First-principles data

Calculations on a neutral Ga-on-P antisite (site 1 of 2) in Ga₈P₂As₃Sb₃ (space group Pm) (32-atom supercell, elemental reference states) with DFT (LDA) (remark: doubtful: it includes the strain energy of another functional's geometry) yield an E_form of 1.30 eV.

With DFT (r2SCAN), we obtain for Rb₂ZrCl₄Br₂(010) surface (space group C2/m) (14.5 Å thick film) a γ_surf of 0.09 J m⁻².

Calculations on SrCaLaFe3O9 (space group P3m1) with BEEF-vdW yield a theoretical bandgap energy of 0.00 eV.

Calculations on a two-dimensional structure of TiSnPtSe₆ (space group P312) (2 ML) with hybrid DFT (HSE06) yield a valence band maximum below the vacuum level of 6.14 eV.

Calculations on ScAg₃As₂O₇N (space group Cm) (small pair separation) with optPBE-vdW yield a net μ_spin per cell of 2 μ_B and a max. atomic spin moment m_s of 0.648 μ_B.

Calculations on Mg₃ZnHgSTe₄ (space group Cm) with PET-MAD-S 1.6+D3(BJ) (machine-learned potential) yield an incompressibility of 41 GPa.

With HISS, we obtain for KIrF6 (space group R-3m) (remark: doubtful) an average electron effective mass of 6.86 m_0.

With optB88-vdW, we obtain for a neutral Al-on-Cr antisite in CrCuAl₂ (space group P4/mmm) (32-atom supercell, elemental reference states) (remark: doubtful: it includes the strain energy of another functional's geometry) an E_form of 0.94 eV.